When 8H-SiC [P63mc] (-1.5% biaxial strain in the (10-10) plane) is calculated with PET-OMat-S (machine-learned potential), the energy relative to the unstrained structure is 8.174 meV atom⁻¹ and the average in-plane normal stress (+ tensile, − compressive) is -8.477 GPa.

We ran GGA-PBEsol on C2MoNb [P4/mmm, no. 123] and found that its ΔHf is -0.3 eV atom⁻¹.

We ran GGA-PBEsol on BaO9Pb2Zr3 [Amm2, no. 38] (+1% uniaxial strain along [100]) and found that its cell volume per atom is 15 Å3/atom.

When Ga2Al2NP3 [Pm] is calculated with GGA-PBE (remark: doubtful), the G_Hill is 46.59 GPa, the modulus of elasticity (Hill average) is 118.6 GPa, the Voigt-Reuss-Hill Poisson ratio ν_VRH is 0.273, the Vickers hardness (empirical model) is 7.035 GPa, the longitudinal sound velocity vl (polycrystalline) is 6.622 km/s and the speed of sound (shear waves, polycrystal) is 3.702 km/s.

We ran GGA-PBEsol on B3 BeSe and found that its G_Hill is 53.67 GPa, its modulus of elasticity (Hill average) is 131.4 GPa, its single-crystal elastic constant C11 is 130.9 GPa, its single-crystal elastic constant C12 is 53.75 GPa and its single-crystal elastic constant C44 is 66.96 GPa.

When AlGaInP3 [P3m1, no. 156] is calculated with PET-OMat-S (machine-learned potential), the single-crystal elastic constant C44 is 35.97 GPa, the Voigt-Reuss-Hill Poisson ratio ν_VRH is 0.261, the Vickers hardness (empirical model) is 6.085 GPa, the longitudinal sound velocity vl (polycrystalline) is 5.786 km/s, the speed of sound (shear waves, polycrystal) is 3.291 km/s and the Debye temperature from elastic constants is 385.0 K.

When HgZnS2 [R3m] (+3% biaxial strain in the (0001) plane, other dimensions held) is calculated with GGA-PBE (remark: without LO-TO splitting), the maximum zone-center phonon frequency (no LO-TO splitting) is 287 cm^-1.

When SnPb4Ge5 [I-4] is calculated with r²SCAN, the lattice parameter along the a axis is 9.955 Å, the lattice parameter c is 6.308 Å, the theoretical density is 6.963 g/cc and the average nearest-neighbor distance ⟨dNN⟩ is 2.704 Å.

When Al2As6Ga3In [C2, no. 5] (+5.4% shear strain between [001] and [010]) is calculated with HSE06@PBE, the theoretical Eg^dir is 0.923 eV.

We ran GGA-PBE on Zr6TiGeO16 [C2] and found that its hole effective mass (harmonic mean over directions) is 1.900 m_0.

We ran r²SCAN on Cu2HfO4V [P4/mmm, no. 123] (at 16 GPa) and found that its DOS within ~0.2 eV of EF is 0.250 states/eV per atom, its spin polarization ratio near the Fermi energy is 14.10 % and its max. atomic spin moment ms is 2.343 Bohr magnetons.

When Zr4CN3 [Cmmm] (+2% uniaxial strain along [001]) is calculated with GGA-PBE, the largest Zr–ligand distance in the first coordination shell is 2.342 Å and the average lateral strain is -0.479 %.